- CoHfAs (space group Pnma): r2SCAN meta-GGA magnetic moment 0.0 μB per atom
- YFe15InSi15O48 (space group P1): r2SCAN+U (remark: the magnetic order is undecided) magnetic moment 0.1 μB per atom
- Be2SeS (space group P63mc): HSEsol magnetic moment 0.0 μB per atom
- Ta2CS (space group P-3m1): r2SCAN meta-GGA magnetic moment 0.0 μB per atom
- CeMgV2O8 (space group C2/m): HSE06 hybrid DFT magnetic moment 0.0 μB per atom
- Li3I2Br (space group Cmc21): HSE06 hybrid DFT magnetic moment 0.0 μB per atom
- Na2CaCu2Ge2Se6 (space group C2): r2SCAN+rVV10 magnetic moment 0.0 μB per atom
- ZnSi₅P (space group C2/m): r2SCAN+rVV10 magnetic moment 0.0 μB per atom
- Cs₄Ge₉ (space group I4mm): HSE06 hybrid DFT magnetic moment 0.0 μB per atom
- Ta₃InS₆ (space group P6̄2m): r2SCAN meta-GGA magnetic moment 0.0 μB per atom
- Al₈ZnAs₆Se₄ (space group C222): r2SCAN+rVV10 magnetic moment 0.0 μB per atom
- Ca13Cd4O17 (space group P4/mmm): r2SCAN meta-GGA magnetic moment 0.0 μB per atom
- Ta₃Tl₂HS₆ (space group P6₃/mcm): r2SCAN+rVV10 magnetic moment 0.0 μB per atom
- TiGe₃O₈ (space group C2/m): r2SCAN meta-GGA magnetic moment 0.0 μB per atom
- W₂B₃ (space group Cmcm): r2SCAN meta-GGA magnetic moment 0.0 μB per atom
- Si₅Se (space group Cmcm): r2SCAN+rVV10 magnetic moment 0.0 μB per atom
- GaCs₃Se₃ (space group C2/m): r2SCANh magnetic moment 0.0 μB per atom
- V₂ScO₄ (space group Fd3̄m): r2SCAN meta-GGA (remark: the magnetic order is undecided) magnetic moment 0.0 μB per atom
- chalcopyrite ZnGeSb₂: HSEsol magnetic moment 0.0 μB per atom
- Be₂MgTe₃ (space group Cmc2₁): HSE06 hybrid DFT magnetic moment 0.0 μB per atom
- GdCaO₂ (space group R3̄m): r2SCAN meta-GGA magnetic moment 0.0 μB per atom
- Hf₂₀Zn₁₉N₄₀ (space group Cm): r2SCAN meta-GGA magnetic moment 0.0 μB per atom
- Zn15Ti16RuO48 (space group R3): HSEsol magnetic moment 0.0 μB per atom
- Ta4VO5(AsO4)5 (space group P4/n): r2SCAN+D4 magnetic moment 0.0 μB per atom